Simulation summary

| crystal | symmetry | case | theory | remark | volume [Å³ per atom] |
|---|---|---|---|---|---|
| BN2Sb | Pmmn | - | rev-vdW-DF2 | - | 11.7 |
| PbZnTe2 | R-3m | at 4 GPa | DFT (r2SCAN) | - | 26.9 |
| RuCo | R-3m | - | optB88-vdW | not the ground state | 12.4 |
| PbSi | P6_3mc | at 2 GPa | DFT-LDA | - | 27.6 |
| C2GeSi | P-6m2 | at 8 GPa | revPBE+D3(BJ) | - | 12.5 |
| Cd2S3Zn | C2 | +2% biaxial strain in the (001) plane | PET-OMat-S+D3(BJ) (machine-learned potential) | - | 23.5 |
| BaFe2PbO6 | P4/mmm | - | MACE-MPA-0 (machine-learned potential) | - | 12.8 |
| Pt2Se6Sn | P-3m1 | +2% uniaxial strain along [0001] | PBE+D3(BJ) | - | 21.9 |
| BiLa4Sb | Cmmm | - | SevenNet-l3i5 (machine-learned potential) | - | 33.8 |
| AsGa3In2P4 | Imm2 | +1.6% biaxial strain in the (010) plane | GFN1-xTB (tight binding) | - | 24.3 |
| HfS8Se2Sn4 | P3m1 | - | PET-MAD-S 1.6+D3(BJ) (machine-learned potential) | - | 23.5 |
| AgO3Y | P6_3cm | at 4 GPa | PET-OMat-S (machine-learned potential) | - | 13.6 |